First-principles data

formula, symmetry, system, observed, method, remark, result
CuCo₃Se₄S₄, C2/m, -, -, rVV10, -, formation energy per atom -0.3 eV/atom
Pt₃TcO₆, Cmmm, -1.5% biaxial strain in the (010) plane, -, rev-vdW-DF2, -, atomic volume 11 Å³ per atom
Co₄NbMn, F4̄3m, -, -, MACE-MPA-0 (machine-learned potential), -, atomic volume 12 Å³ per atom
CrZnRbF₆, P312, -, -, rMGGAC, doubtful, CBM effective mass 9.06 m_0
GaS, R-3m, -, -, r²SCAN+rVV10, doubtful, CBM effective mass 0.54 m_0
Pd₂ZrSb, P6₃/mmc, -, -, DFT (PBEsol), -, elastic stiffness coefficient c33 210.6 GPa; elastic stiffness coefficient c44 45.91 GPa; isotropic Poisson ratio (VRH) 0.371; aggregate compressional wave velocity V_P 4.710 km/s; aggregate shear-wave velocity V_S 2.130 km/s; θ_D from the mean sound velocity 271.6 K
Ru₇Ti₂, Fmmm, +0.5% uniaxial strain along [001], -, CHGNet 0.3.0 (machine-learned potential), -, atomic volume 15 Å³ per atom
PbTlBr₃, Pnma, -, -, SevenNet-0 (machine-learned potential), -, minimum optical phonon frequency ω_min at the Γ point (imaginary modes negative) 12.30 cm-1
Ni₃Pd₂Fe₂, C2/m, -, -, DFT-LDA, -, theoretical band gap 0.0 eV
CrP₂, P6̄m2, -, -, SevenNet-l3i5 (machine-learned potential), -, atomic volume 14 Å³ per atom
C₁₀H₁₀O₄Te₂, P1̄, -, -, HSE06+D3, -, atomic volume 12 Å³ per atom
C₈H₁₀Se₄, P2₁, -, -, HSE06+D3, -, volumetric mass density 2.485 g/cm^3; average nearest-neighbor distance 1.252 angstrom; cell length a 6.385 angstrom; unit-cell parameter b 14.64 angstrom; unit-cell parameter c 6.503 angstrom; lattice angle β of the conventional cell 111.9 degrees
PbCu₂SeS₂, Cc, -, -, SOGGA, -, electronic DOS in a window of about ±0.4 eV centered on the Fermi energy 0.541 states/eV per atom
SnPbLi₂, F4̄3m, -, -, r2SCAN meta-GGA, -, minimum optical phonon frequency ω_min at the Γ point (imaginary modes negative) 86.29 cm-1
AlYO₂S, P4mm, -, -, WC, -, theoretical band gap 3.3 eV
FeBa₂F₆, I4/mmm, -, -, HSE06 hybrid DFT, doubtful: it includes the strain energy of another functional's geometry, formation energy per atom -3.6 eV/atom
BiPbAu₆, Pmm2, -, -, r2SCAN meta-GGA, without LO-TO splitting, highest optical phonon frequency at Γ 134 cm-1
Zn₂Sn₃SeTe₄, R3m, -, -, DFT (PBEsol), -, theoretical band gap 0.0 eV
AlGaAu₂Y, P4/nmm, -, -, DFT (PBEsol), -, atomic volume 19 Å³ per atom
cubic ZnO₂, -, -, -, TASK, -, median optical transition energy E_med 11.37 eV
KGdSe₂, R3̄m, on the lattice of GdTlSe2, -, MACE-MPA-0 (machine-learned potential), -, Voigt–Reuss–Hill shear modulus 21.32 GPa; Young's modulus E in the Hill approximation 52.62 GPa; elastic stiffness coefficient c11 73.27 GPa; elastic stiffness coefficient c12 17.76 GPa; elastic stiffness coefficient c13 17.16 GPa; elastic stiffness coefficient c33 50.76 GPa
Pd2Ag, I4/mmm, -, -, RPA@PBEsol, doubtful: it includes the strain energy of another functional's geometry, formation energy per atom 0.0 eV/atom
Zr8Ru3Pd, P4/mmm, -, -, DFT (PBEsol), -, volumetric mass density 8.442 g/cm^3; average nearest-neighbor distance 2.819 angstrom; cell length a 3.267 angstrom; unit-cell parameter c 21.00 angstrom; average Zr-site bond length (14 nearest neighbors) 3.106 angstrom
TiZnF₆, Fm3̄m, at 16 GPa, -, GW (G0W0@r²SCAN), -, theoretical band gap 8.5 eV
CrTi₂CN₂, Fmm2, at 8 GPa, -, DFT (PBEsol), -, electronic DOS in a window of about ±0.4 eV centered on the Fermi energy 0.345 states/eV per atom; maximum spin magnetic moment on a single atom 1.791 μB
Nb5CoRu5Pt, Imm2, -, -, DFT-LDA, doubtful: it includes the strain energy of another functional's geometry, formation energy per atom -0.2 eV/atom
In2MnHf2S6, C2/m, -, -, r2SCAN meta-GGA, doubtful: it includes the strain energy of another functional's geometry, formation energy per atom -1.3 eV/atom
Ir₂USi₂, I4/mmm, -, "Ir2USi2 (CaBe2Ge2 type, P4/nmm): ordered moment 0.1 μB (for U, neutron diffraction)", AM05+SOC, -, electronic DOS in a window of about ±0.4 eV centered on the Fermi energy 1.179 states/eV per atom; maximum spin magnetic moment on a single atom 1.151 μB; magnitude of the largest atomic orbital magnetic moment 1.951 μB
TlGeBiI₆, P312, -, -, MS0, -, CBM effective mass 0.45 m_0
ZrBa₆O₈, Fm3̄m, +4.5% shear strain between [110] and [001], -, HSE06 hybrid DFT, -, theoretical band gap 4.0 eV
Sn₂ZrHf₅Ge, Amm2, "+2.4% uniaxial strain along [010], other dimensions held", -, r2SCAN meta-GGA, doubtful, energy difference ΔE with respect to the unstrained lattice 8.097 meV per atom
Co2AlSi2, P-3m1, "-3% biaxial strain in the (0001) plane, other dimensions held", -, HSE06 hybrid DFT, -, theoretical band gap 0.0 eV